Calculated properties

AlN (#186), ordered alloy with Sc substituting for 1 of 2 Al atoms, wurtzite structure, neutral AlScN2 cell of symmetry P3m1, Sc fills whole (0001) planes, in shear on (10-10) along [-12-10], other stresses relaxed by RPBE => shear stress (true) at 21% applied shear strain 7.97 GPa
Ge (#227), ordered alloy with Sn substituting for 1 of 2 Ge atoms, neutral GeSn cell of symmetry F-43m, in shear on (111) along [11-2], other stresses relaxed by RPBE => shear stress (true) at 1.4% applied shear strain 0.31 GPa, shear stress (true) at 3.5% applied shear strain 0.77 GPa, shear stress (true) at 7% applied shear strain 1.47 GPa, shear stress (true) at 10.5% applied shear strain 2.08 GPa, shear stress (true) at 14% applied shear strain 2.60 GPa, shear stress (true) at 17.5% applied shear strain 3.02 GPa
C (#227), in shear on (111) along [1-10], other stresses relaxed by PBEsol => shear stress (true) at 1.4% applied shear strain 6.94 GPa, shear stress (true) at 3.5% applied shear strain 17.3 GPa, shear stress (true) at 7% applied shear strain 34.2 GPa, shear stress (true) at 10.5% applied shear strain 50.4 GPa, shear stress (true) at 14% applied shear strain 65.3 GPa, shear stress (true) at 17.5% applied shear strain 78.6 GPa
Si (#227), ordered alloy with Ge substituting for 1 of 32 Si atoms, neutral Si31Ge cell of symmetry I-43m, in shear on (111) along [11-2], other stresses relaxed by RPBE => shear stress (true) at 21% applied shear strain 7.17 GPa, shear stress (true) at 24.5% applied shear strain 7.46 GPa, shear stress (true) at 28% applied shear strain 7.62 GPa, shear stress (true) at 31.5% applied shear strain 7.70 GPa, shear stress (true) at 35% applied shear strain 7.52 GPa
GaN (#186), ordered alloy with Cd substituting for 1 of 8 Ga atoms, wurtzite structure, neutral Ga7CdN8 cell of symmetry P3m1, in shear on (10-10) along [-12-10], other stresses relaxed by RPBE => shear stress (true) at 1.4% applied shear strain 0.99 GPa, shear stress (true) at 3.5% applied shear strain 2.47 GPa, shear stress (true) at 7% applied shear strain 4.92 GPa, shear stress (true) at 10.5% applied shear strain 7.33 GPa, shear stress (true) at 14% applied shear strain 9.62 GPa, shear stress (true) at 17.5% applied shear strain 11.7 GPa
GaAs (#216), ordered alloy with C substituting for 1 of 8 Ga atoms, neutral Ga7CAs8 cell of symmetry F-43m, in shear on (111) along [11-2], other stresses relaxed by RPBE => shear stress (true) at 1.4% applied shear strain 0.42 GPa, shear stress (true) at 3.5% applied shear strain 1.03 GPa, shear stress (true) at 7% applied shear strain 1.92 GPa, shear stress (true) at 10.5% applied shear strain 2.69 GPa, shear stress (true) at 14% applied shear strain 3.33 GPa, shear stress (true) at 17.5% applied shear strain 3.82 GPa
RuAl (#221), under a constant hydrostatic pressure of 4 GPa, in shear on (110) along [001], other stresses relaxed, stress and strain counted from the hydrostatic state by r²SCAN (remark: run without spin, though a magnetic state lies lower at the highest stress; past the first instability in r2SCAN) => shear stress (true) at 21% applied shear strain 20.0 GPa, shear stress (true) at 24.5% applied shear strain 20.0 GPa, shear stress (true) at 28% applied shear strain 19.7 GPa, shear stress (true) at 31.5% applied shear strain 19.4 GPa